When Si nitride Si-N scission by H3PO4 (Si(NH2)(OH)2-NHSiH3 cluster, aqueous phase) (3 further explicit waters, etchant at 1 mol/L, associative path) is calculated with ωB97M-V/SMD//B3LYP-D4 (remark: this method missed its lab check), the ΔG(separated reactants → reactant complex) at 25 °C is -9.8 kJ mol⁻¹, the ΔG of TS1 for Si-O bond formation at 25 °C with respect to the separate reactants is 9.4 kJ mol⁻¹, the relative free energy ΔG of the adduct IM1 at 25 °C (separated reactants taken as zero) is -37.2 kJ mol⁻¹, the free energy of the hydrogen-transfer transition state TS2 with respect to the isolated reactants at 25 °C is -3.0 kJ mol⁻¹, the free energy of intermediate 2 (an adduct) with respect to the isolated reactants at 25 °C is -33.9 kJ mol⁻¹ and the TS3 free energy vs. free reactants (Si-N bond rupture, 25 °C) is -13.6 kJ mol⁻¹.